1. cubic diamond (carbon), Ga_C: r2SCAN, against HSE06's band edges defect's acceptor level, above the valence-band top 1.32 eV, defect's deepest level, from the nearer band edge 1.32 eV
2. Ti3Ga2N (P4132), N_i: PBEsol binding energy of one added N atom -0.44 eV, volume that one added N atom takes up 9.9 Å³, change of the cell's net moment with one N atom added 0.00 μB
3. ditin trioxide (R-3): r2SCAN volume 17.7 Å³ per atom
4. MnFe14Si (Pm-3m): r2SCAN net magnetic moment 2.49 μB per atom
5. Mg2HgTe3 (P3m1), neutral V_Hg: r2SCAN+rVV10 change of the net moment by a vacancy 0.00 μB
6. perovskite SrBiO3, Zn_i: r2SCAN binding energy of one added Zn atom -0.14 eV, voltage for one added Zn atom -0.07 V, volume that one added Zn atom takes up 26.6 Å³, change of the cell's net moment with one Zn atom added 0.00 μB
7. In2SeS (R3m): the study of doping limits (r2SCAN+rVV10, against HSE06's band edges) p-type doping limit above the valence-band top -0.12 eV, n-type doping limit below the conduction-band bottom -0.66 eV, higher doping limit -0.12 eV
8. aluminium tetraoxycarbide (Cmc21): r2SCAN+rVV10 density 2.76 g/cm³, energy above competing phases 27 meV/atom, cohesive energy 6.32 eV/atom
9. cubic cesium hexabromohafnate: the study of doping limits (r2SCAN, against HSE06's band edges) n-type doping limit below the conduction-band bottom -0.05 eV, p-type doping limit above the valence-band top 0.25 eV
10. CrTi2O6 (C2/m): r2SCAN+U largest atomic moment 1.85 μB, magnetisation 0.28 T, lead of parallel spins over the best other order 2 meV per magnetic atom
11. Sr7MgTi12O32 (Cm): HSE06 net magnetic moment 0.00 μB per atom
12. NiAs-type MnSb (P63/mmc): r2SCAN net magnetic moment 1.86 μB per atom [measured: saturation moment per atom 1.8 μB (NiAs type, slight Mn excess)]
13. La6As5Te (C2/m): r2SCAN+rVV10 bulk modulus 70 GPa
14. In2TeS5 (P1): r2SCAN+rVV10 net magnetic moment 0.00 μB per atom
15. Bi4MgO8 (P-1), (001) face: r2SCAN surface energy 0.35 J/m²
16. AgPS (Pnma): r2SCAN bulk modulus 61 GPa